{"formula": "CrSeBr (chromium selenide bromide)", "case": "point defect S_{Se} in a sheet, 1 in 12", "xc": "r2SCAN meta-GGA", "total spin moment per cell [μB]": 36, "largest single-site spin moment (m_max) [μB]": 3.036}
{"formula": "Ag2HgSnS2Se2", "sg": "Fmm2, no. 42", "case": "point defect As_{S}, 25% As", "xc": "r2SCAN+rVV10", "remark": "doubtful", "total spin moment per cell [μB]": 0.000, "largest single-site spin moment (m_max) [μB]": 0.000}
{"formula": "Cd2Zn2SSe3", "sg": "Amm2, no. 38", "case": "point defect V_{Cd}^{×}, 32-atom cell", "xc": "DFT (PBEsol)", "remark": "doubtful", "total spin moment per cell [μB]": 0.283, "largest single-site spin moment (m_max) [μB]": 0.048}
{"formula": "Gd2S3", "sg": "Pnma", "case": "Se substituting for S (site 3 of 3), 1 in 24", "xc": "DFT (PBEsol)", "total spin moment per cell [μB]": 112, "largest single-site spin moment (m_max) [μB]": 6.926}
{"formula": "Ag2BiO3", "sg": "Pnn2, no. 34", "case": "point defect Br_{O} (site 1 of 3), 1 in 12", "xc": "optB88-vdW", "total spin moment per cell [μB]": 1.001, "largest single-site spin moment (m_max) [μB]": 0.134}
{"formula": "CrSbSe3 (chromium antimony triselenide)", "sg": "Pnma, no. 62", "case": "point defect Hg_{Sb}, 1 in 8", "xc": "rev-vdW-DF2", "total spin moment per cell [μB]": 23, "largest single-site spin moment (m_max) [μB]": 2.933}
{"formula": "WMo2S5Te", "sg": "P3m1, no. 156", "case": "point defect Sb_{Te}, 1 in 7", "xc": "DFT-LDA", "remark": "doubtful", "total spin moment per cell [μB]": 0.384, "largest single-site spin moment (m_max) [μB]": 0.041}
{"formula": "Ba2FeTaO6", "sg": "Fm-3m", "case": "neutral Fe-on-Ta antisite, 40-atom cell", "xc": "MS-B86bl", "remark": "not the ground state", "total spin moment per cell [μB]": 23, "largest single-site spin moment (m_max) [μB]": 4.122}
{"formula": "FeIr3Ag2Rh10", "sg": "Pmm2, no. 25", "case": "far pair", "xc": "r2SCAN meta-GGA", "remark": "doubtful", "total spin moment per cell [μB]": 4.894}
{"formula": "ZnO (zinc oxide)", "sg": "R3m, no. 160", "case": "point defect V_{Zn}^{×} (site 3 of 3), 24-atom cell", "xc": "r2SCAN meta-GGA", "total spin moment per cell [μB]": 1.999, "largest single-site spin moment (m_max) [μB]": 0.379}
{"formula": "KEuSiS4", "sg": "P21/m", "case": "neutral Si vacancy, 28-atom cell", "xc": "HSE12", "total spin moment per cell [μB]": 24, "largest single-site spin moment (m_max) [μB]": 6.394}
{"formula": "La2TaNbO8", "sg": "P2, no. 3", "case": "point defect P_{O} (site 1 of 4), 12.5% P", "xc": "MGGAC", "total spin moment per cell [μB]": 1, "largest single-site spin moment (m_max) [μB]": 0.311}
{"formula": "rock-salt GaN", "sg": "Fm-3m", "case": "Cr substituting for Ga, 1 in 27", "xc": "r2SCAN+rVV10", "total spin moment per cell [μB]": 3, "largest single-site spin moment (m_max) [μB]": 2.642}
{"formula": "Cu2SiS3", "sg": "Cm, no. 8", "case": "point defect Cl_{S} (next to 3 Cu and 1 Si), 1 in 18", "xc": "r2SCAN+rVV10", "total spin moment per cell [μB]": 1, "largest single-site spin moment (m_max) [μB]": 0.204}
{"formula": "MgTl2SnS4", "sg": "I-42m, no. 121", "case": "point defect Bi_{Sn}, 1 in 4", "xc": "WC", "total spin moment per cell [μB]": 0.968, "largest single-site spin moment (m_max) [μB]": 0.194}
{"formula": "LiMnAsO5", "sg": "P-1", "case": "neutral Li vacancy, 32-atom cell", "xc": "r2SCAN meta-GGA", "total spin moment per cell [μB]": 1, "largest single-site spin moment (m_max) [μB]": 2.687}
{"formula": "Cs2MoF5", "sg": "P4/mmm, no. 123", "case": "point defect V_{F}^{×} (5-fold site), 32-atom cell", "xc": "Hartree-Fock", "total spin moment per cell [μB]": 1, "largest single-site spin moment (m_max) [μB]": 3.216}
{"formula": "Hg3Zn3SeTe5", "sg": "Pm, no. 6", "case": "point defect Au_{Hg} (site 3 of 3), 1 in 6", "xc": "r2SCAN meta-GGA", "remark": "doubtful: the moment doesn't fit the electron count, so bands are partly filled on this k-mesh", "total spin moment per cell [μB]": 0.630, "largest single-site spin moment (m_max) [μB]": 0.086}
{"formula": "In7GaPAs7", "sg": "P1, no. 1", "case": "point defect V_{In}^{×} (site 3 of 7), 32-atom cell", "xc": "vdW-DF-cx", "remark": "doubtful", "total spin moment per cell [μB]": 0.130, "largest single-site spin moment (m_max) [μB]": 0.053}
{"formula": "CoBiAsO5", "sg": "P-1, no. 2", "case": "point defect Sb_{Bi}, 1 in 4", "xc": "r2SCAN meta-GGA", "total spin moment per cell [μB]": 12, "largest single-site spin moment (m_max) [μB]": 2.631}
{"formula": "SrV3O7", "sg": "Pmmn", "case": "Cl substituting for O (2-fold site), 3.57% Cl", "xc": "DFT (PBEsol)", "total spin moment per cell [μB]": 13, "largest single-site spin moment (m_max) [μB]": 1.593}
{"formula": "InPO4 (indium phosphate)", "sg": "I-4, no. 82", "case": "point defect V_{P}^{×}, 30-atom cell", "xc": "r2SCAN meta-GGA", "remark": "doubtful: two programs disagree under PBEsol", "total spin moment per cell [μB]": 1}
{"formula": "Ca3SiO5 (tricalcium silicate)", "sg": "P63mc, no. 186", "case": "point defect Cl_{O} (site 3 of 3), 1 in 20", "xc": "OFR2", "total spin moment per cell [μB]": 1, "largest single-site spin moment (m_max) [μB]": 0.120}
{"formula": "AgBGeO4", "sg": "I-4", "case": "Zn-for-B substitution, 1 in 4", "xc": "mBJ", "total spin moment per cell [μB]": 1, "largest single-site spin moment (m_max) [μB]": 0.165}